Simulation summary

r2SCAN+D3(BJ)+SOC run on Zn2Mg9Sr3 [Immm, No. 71], neutral magnesium antisite on the zinc site (MgZn), simulation box of 42 atoms finished: density of states within about 0.4 eV of the Fermi level = 0.548 states/eV per atom
MVS run on AgCa2 [Pnma, No. 62] finished: density of states within about 0.4 eV of the Fermi level = 0.726 states/eV per atom
WC run on Mo4VTa5 [P4/mmm, No. 123], (110) face, t_film = 9.0 Å finished: density of states within about 0.2 eV of the Fermi level = 0.941 states/eV per atom
r2SCAN+SOC run on La7Ir3 [P63mc], neutral H interstitial, 40-atom cell finished: density of states within about 0.4 eV of the Fermi level = 0.954 states/eV per atom
r²SCAN run on Ga2S2Te [I41md, No. 109], substitutional tin on the tellurium site (SnTe), site fraction 1/6 finished: lattice constant a = 7.131 Å, lattice constant c = 10.23 Å, mean distance from the doped site to its 2 nearest neighbours = 2.715 Å, change in volume per atom = -0.193 %
PBEsol+DMFT run on WRuO5 [Pmma, No. 51], neutral vacant oxygen site (VO) (next to 2 O, 1 Ru and 2 W), simulation box of 28 atoms finished: largest lasting moment of a d shell in the paramagnet = 1.127 μB, largest instantaneous moment of a d shell = 1.897 μB
GGA-PBEsol run on Ir2CoAl4 [R-3m], (0001) surface, 13.3 Å film finished: work function = 4.47 eV
GGA-PBEsol run on AlInPSb [P21/m, No. 11], (010) face, t_film = 9.9 Å finished: surface energy = 0.48 J/m2
GGA-PBEsol run on KNaGe2As2, (11-20) film, about 8 Å thick, with Ag for the outermost Na (remark: doubtful: the cells may differ in a second way, such as a distortion that only some of them made, so their differences needn't come from the stated change) finished: ionization potential = 3.42 eV
HSE run on SnInPt4Ba2 [P-3m1, No. 164], (10-10) face, t_film = 8.0 Å finished: calculated band gap = 0.00 eV
HSE run on NiPdHf2Si4 [Pm, No. 6] finished: density of states within about 0.4 eV of the Fermi level = 0.374 states/eV per atom
HSE06+BSE run on PtSSe [Pm, No. 6], 2D sheet, thickness 1 layer finished: binding energy of the lowest direct exciton = 0.565 eV, energy of the lowest bright exciton = 1.749 eV
DFT-LDA run on Ag3PdHf2 [P4mm, No. 99], neutral silver antisite on the hafnium site (AgHf) (next to 9 Ag and 1 Pd), simulation box of 24 atoms finished: density of states within about 0.4 eV of the Fermi level = 0.432 states/eV per atom
WC run on Al5Pd2Zr, (100) slab, thickness ≈ 10 Å, indices referred to the ordered cell, In substituted for the outermost Al finished: calculated band gap = 0.00 eV
PBEsol+DMFT run on TaTi2Si5Ge [P1, No. 1] finished: largest lasting moment of a d shell in the paramagnet = 0.077 μB, largest instantaneous moment of a d shell = 1.632 μB, mass enhancement of the quasiparticles = 1.071
PET-OMat-S (machine-learned potential) run on Fe3PtNi3 [I4mm] (remark: doubtful: it relaxed to a cell whose proportions differ from the given one's by over 8%) finished: lowest optical phonon at the zone centre (negative if imaginary) = 72.65 cm⁻¹